Simulation summary

When the (111) face of triclinic Cu$_{21}$IrMg$_{14}$Rh$_6$ (No. 1) is calculated with DFT (r2SCAN) (remark: on the IrCu20 side of (111), next to Ir), the activation barrier E$_a$ for CH$_4$(ads) dissociation calculated with the r2SCAN functional is 0.56 eV, the DFT-r2SCAN reaction barrier for CH$_4$ dissociation starting from the free molecule and clean surface is 0.48 eV and the transition-state (TS) energy for CH$_4$ splitting at the r2SCAN level is 0.48 eV. We ran r²SCAN+rVV10 on monoclinic F$_{32}$Ge$_7$Hf$_3$TcTi (No. 8) and found that its cell volume per atom is 15 Å³/atom. When monoclinic In$_6$Ni$_{12}$TaTe$_{12}$ (No. 4) is calculated with r²SCAN+rVV10, the magnetic moment per atom is 0.0 μB per atom. When orthorhombic Nb$_3$Ni$_2$Si (No. 63) is calculated with DFT (r2SCAN), the formation enthalpy is -0.4 eV atom⁻¹. When trigonal IrRuZn$_6$ (No. 164) is calculated with DFT (r2SCAN), the magnetic moment per atom is 0.0 μB per atom. We ran DFT (r2SCAN) on orthorhombic La$_3$NSn (No. 63) and found that its formation enthalpy is -1.0 eV atom⁻¹. We ran DFT (r2SCAN) on orthorhombic B$_4$LaW (No. 55) and found that its magnetic moment per atom is 0.0 μB per atom. We ran DFT (r2SCAN) on hexagonal Ag$_5$Ga (No. 189) and found that its formation enthalpy is 0.0 eV atom⁻¹. We ran the study of a defect (r²SCAN+rVV10, against HSE06's band edges) on Si$_{\mathrm{P}}$ in hexagonal ordered AlAs$_{0.25}$P$_{0.75}$ (No. 186) and found that its formation energy of the defect with the Fermi level at mid-gap, under growth conditions that favour it is 0.97 eV. We ran r²SCAN+rVV10 on the (11$\bar{2}$0) face of rhombohedral AgCN (No. 160) and found that its surface energy is 0.2 J/m^2. We ran r²SCAN+rVV10 on the (103) face of tetragonal CuInP$_4$Si$_2$ (No. 121) and found that its surface energy is 1.1 J/m^2. When rhombohedral BaGe$_6$ (No. 166) is calculated with r²SCAN+rVV10, the formation enthalpy is -0.2 eV atom⁻¹. When hexagonal Bi$_7$K$_3$O$_9$Se$_3$ (No. 173) is calculated with DD-RSH-CAM with r²SCAN's spin-orbit coupling, the calculated band gap is 2.9 eV. We ran r²SCAN+rVV10 on hexagonal ordered GeSe$_{0.75}$S$_{0.25}$ (No. 186) and found that its formation enthalpy is -0.2 eV atom⁻¹. When triclinic Ca$_3$O$_{13}$Zr$_5$ (No. 2) is calculated with hybrid DFT (HSE06), the calculated direct gap E$_g$^dir is 5.74 eV. We ran DFT (r2SCAN) on monoclinic Cu$_2$O$_2$Sr (No. 12) and found that its magnetic moment per atom is 0.0 μB per atom.